compound & space group & system & theory & remark & CBM effective mass [m₀] \\
\hline
SnGeSeTe & Pmn21 & +3% biaxial strain in the (010) plane, other dimensions held & vdW-DF-C09 & doubtful & 0.29 \\